At the r2SCAN+rVV10 level, single Cd atom on freestanding 1H-WSe₂ monolayer with two adjacent Se column vacancies (four Se atoms missing) (adsorbed state, relaxed) (remark: this method missed its lab check) shows an atom–sheet distance, measured from the sheet's mid-plane of 2.09 angstrom.
At the r2SCAN+rVV10 level, one Na atom on free-standing pristine monolayer 1H-WSe2, at 6% biaxial tension (at the transition state for passing through) shows an atom–sheet distance, measured from the sheet's mid-plane of 0.44 angstrom, a Bader charge of Na of 0.80 e, a local magnetic moment on the Na atom from Hirshfeld partitioning of 0.04 Bohr magnetons, a net spin magnetization of 1 Bohr magnetons, a minimum Na–Se distance of 2.53 angstrom and a minimum Na–W distance of 2.65 angstrom.